{"compound": "hexagonal WS2", "system": "vanadium-for-W substitution, under +4.5% of biaxial strain in the (0001) plane, 1 in 8", "method": "PBE", "theoretical HOMO-LUMO gap [eV]": 0.000}